Calculated properties

| Formula | Case | Theory | Remark | Adsorption energy of the reacted state relative to the gas-phase molecule (negative if exothermic) [eV] |
|---|---|---|---|---|
| Hf(NMe2)4 adsorbed on bare rutile GeO2(110) | coverage 0.93 per nm², reacted: split into HfC6H18N3 (on Ge and O) and C2H6N (on Ge), 1 Hf-N bond opened | r²SCAN+rVV10 | not checked against measurements; depends on the slab's thickness; other products may be lower | -4.62 |
| adsorbed NH₂ on amorphous Ta₂O₅ at an OH coverage of 4.7 groups per nm² | coverage 0.79 per nm², reacted: NH4 (with H2 from the surface, unbound) | RPBE-D3//r²SCAN+rVV10 | not checked against measurements; one small patch, and a learned potential made the glass; the surface is metastable, as it has a lower form; other products may be lower | -1.08 |
| TaCl₅ on an initially clean (101̄0) surface of AlN | coverage 1.08 per nm², reacted: split into TaCl4 (on Al and N) and Cl (on Al), 1 Ta-Cl bond opened | RPBE-D3//r²SCAN+rVV10 | not checked against measurements; other products may be lower | -5.57 |
| SiH3(NMe2) adsorbed on Pt(111), with a quarter layer of O in fcc hollows (2×2) | coverage 0.94 per nm², reacted: split into SiC2H8N (on O and Pt) and OH (with O from the surface, unbound), 2 Si-H bonds opened and 1 N-H bond formed | vdW-DF2 | not checked against measurements; other products may be lower | -4.20 |
| B₂H₆ on an initially clean (101̄0) surface of GaN | coverage 1.01 per nm², reacted: 1 of its B on 1 N, 1 of its H on 1 Ga, rearranged, and in the adsorbate 1 B-H bond opened | r²SCAN+rVV10 | not checked against measurements; other products may be lower | -2.11 |
| triethylgallium on clean nickel (111) | coverage 1.20 per nm², reacted: split into GaC2H5 (on Ni) and 2 × C2H5 (on Ni), 2 Ga-C bonds opened | rev-vdW-DF2 | the same calculation in r2SCAN+rVV10 missed its lab check; other products may be lower | -2.55 |
| SiH₂Cl₂ adsorption complex on clean Nb(110) | coverage 0.81 per nm², reacted: split into SiH (on Nb), H (on Nb) and 2 × Cl (on Nb), 1 Si-H and 2 Si-Cl bonds opened | vdW-DF2 | the same calculation in r2SCAN+rVV10 missed its lab check; other products may be lower | -4.49 |
| AlMe2(OiPr) adsorbed on fluorinated rutile TiO2(110), with 5.2 terminal F and 5.2 bridging F per nm² | coverage 0.87 per nm², reacted: split into AlC3H7O (on F and O) and C2H6 (unbound), 2 Al-C bonds opened and 1 C-C bond formed | r²SCAN+rVV10 | not checked against measurements; electrons probably enter the slab's conduction band, so it's sensitive to the cell and method; depends on the slab's thickness; counts from the monomer, though the vapour can be largely dimers; the surface is metastable, as it has a lower form; other products may be lower | -4.57 |
| B₂H₆/θ-TaN(0001), bare Ta termination | coverage 1.12 per nm², reacted: split into BH (on Ta), 3 × H (on Ta) and BH2 (on Ta), 5 B-H bonds opened | vdW-DF2 | the same calculation in r2SCAN+rVV10 missed its lab check; the surface is metastable, as it has a lower form | -4.66 |
| Ti(NMe2)4 adsorbed on hydroxylated rutile SnO2(110), with 4.7 terminal OH and 4.7 bridging OH per nm² | coverage 0.78 per nm², reacted: TiC8H25N4 (with H from the surface, on O) | RPBE-D3//r²SCAN+rVV10 | not checked against measurements; depends on the slab's thickness; other products may be lower | -1.53 |
| BF3 adsorbed on bare β-Si3N4(0001) | coverage 0.67 per nm², reacted: split into BF2 (on N and Si) and F (on Si), 1 B-F bond opened | r²SCAN+rVV10 | not checked against measurements; the surface is metastable, as it has a lower form; other products may be lower | -4.35 |
| InMe3 adsorbed on bare amorphous Al2O3 | coverage 0.90 per nm², reacted: split into InC2H6 (on O) and CH3 (on Al), 1 In-C bond opened | HSE06-D3//r²SCAN+rVV10 | not checked against measurements; one small patch, and a learned potential made the glass; other products may be lower | -2.35 |
| ZnEt2 adsorbed on bare tetragonal W2N(001), of the β-Mo2N type | coverage 0.68 per nm², reacted: split into Zn (on W) and 2 × C2H5 (on W), 2 Zn-C bonds opened | r²SCAN+rVV10 | this method missed its lab check; the surface is metastable, as it has a lower form; other products may be lower | -3.60 |
| MoF6 adsorbed on Si0.5Ge0.5(100), with OH on each dimer's Si and H on its Ge, on alternate sides of the row | coverage 0.82 per nm², reacted: split into MoF5 (on Ge) and F (on Si), 1 Mo-F bond opened | rev-vdW-DF2//r²SCAN+rVV10 | not checked against measurements; one random arrangement of the alloy; other products may be lower | -1.12 |
| hexafluoroacetylacetone (enol) adsorbed on hydroxylated bixbyite In2O3(111), with 3.4 bridging OH per nm² | coverage 0.56 per nm², reacted: split into C5HO2F6 (on In) and H (on O), 1 O-H bond opened | r²SCAN+rVV10 | not checked against measurements; other products may be lower | -2.07 |
| InMe3/Re(0001) adsorption system with no coadsorbates | coverage 0.95 per nm², reacted: split into InCH3 (on Re) and 2 × CH3 (on Re), 2 In-C bonds opened | rev-vdW-DF2 | the same calculation in r2SCAN+rVV10 missed its lab check | -3.74 |
| Si₂Cl₆ adsorbed on amorphous HfO₂ with 6.7 F per nm² | coverage 0.84 per nm², reacted: split into Si2FCl5 (with F from the surface, on Hf) and Cl (on Hf), 1 Si-Cl bond opened | RPBE-D3//r²SCAN+rVV10 | not checked against measurements; one small patch, and a learned potential made the glass; the surface is metastable, as it has a lower form; other products may be lower | -0.84 |
| hexafluorobutadiene adsorbed on bare hexagonal La2O3(0001) | coverage 0.83 per nm², reacted: split into 3 × F (on La) and C4F3 (on La and O), 3 C-F bonds opened | RPBE-D3//r²SCAN+rVV10 | not checked against measurements; other products may be lower | -4.59 |